Calculated properties

Within HSE06, an O vacancy holding one H (charge 0; as H on metal; the missing O was bonded to 3 Ga and 1 Zn; nearest metals Ga at 1.6 Å, Ga at 1.9 Å, Ga at 2.0 Å, Zn at 2.6 Å and Ga at 3.5 Å) in amorphous gallium zinc oxide with an atomic Ga:Zn ratio of 5:1 (remark: not checked against measurements; a learned potential made the glass) is found to have an energy relative to the average of the two neighboring charge states (positive if this form is never stable) of 0.66 eV.

An O vacancy with one H 2.9 Å away (charge 0; as H on metal; the missing O was bonded to 3 Ga; the metals nearest to the vacant site are Ga at 1.4 Å, Ga at 1.8 Å, Ga at 2.6 Å, Ga at 3.4 Å and Ga at 3.5 Å) in Ga₂O₃ with an amorphous structure was studied in HSE06 (remark: not checked against measurements; a learned potential made the glass), where its energy relative to the average of the two neighboring charge states (positive if this form is never stable) equals 1.21 eV.

Within HSE06, interstitial H (charge 0; as H on metal; nearest metals Zn at 1.7 Å, Zn at 1.8 Å, Zn at 2.5 Å, Zn at 3.1 Å and In at 3.3 Å) in amorphous indium zinc oxide with an atomic In:Zn ratio of 1:2 (remark: not checked against measurements; a learned potential made the glass; the structure isn't a minimum in HSE06) is found to have an energy above the mean of the adjacent charge states, positive if this form is never stable, only the hydride counted at -1 of 2.58 eV.

An O vacancy (charge +1; the missing O was bonded to 2 Ga and 1 Zn; nearest metals Ga at 1.7 Å, Ga at 1.8 Å, Zn at 2.1 Å, Zn at 3.1 Å and Ga at 3.3 Å) in amorphous Ga-Zn oxide (Ga:Zn = 2:1) was studied in HSE06 (remark: not checked against measurements; a learned potential made the glass), where its energy relative to the average of the two neighboring charge states (positive if this form is never stable) equals 1.15 eV.

Interstitial H (charge 0; as H on metal; nearest metals Zn at 1.7 Å, Zn at 2.0 Å, Zn at 2.0 Å, Zn at 2.7 Å and Zn at 3.1 Å) in amorphous indium zinc oxide with an atomic In:Zn ratio of 1:3 was studied in HSE06 (remark: not checked against measurements; a learned potential made the glass; the structure isn't a minimum in HSE06), where its energy above the mean of the adjacent charge states, positive if this form is never stable, only the hydride counted at -1 equals 2.07 eV.

Within HSE06, an O vacancy with one H 2.2 Å away (charge 0; as H on metal; the missing O was bonded to 2 In and 1 Ga; the metals nearest to the vacant site are Ga at 1.7 Å, In at 2.0 Å, In at 2.4 Å, Ga at 3.4 Å and Zn at 3.5 Å) in amorphous phase of In-Ga-Zn-O with 3:1:2 cation stoichiometry (remark: not checked against measurements; a learned potential made the glass) is found to have an energy relative to the average of the two neighboring charge states (positive if this form is never stable) of 0.95 eV.

Within HSE06, interstitial H (charge 0; as H on metal; nearest metals Zn at 1.8 Å, Zn at 1.8 Å, Zn at 2.8 Å, Ga at 3.1 Å and Ga at 3.1 Å) in InGaZnO₄ in a low-density amorphous state at 5.53 g/cm³ (remark: not checked against measurements; a learned potential made the glass; the structure isn't a minimum in HSE06) is found to have an energy above the mean of the adjacent charge states, positive if this form is never stable, only the hydride counted at -1 of 2.07 eV.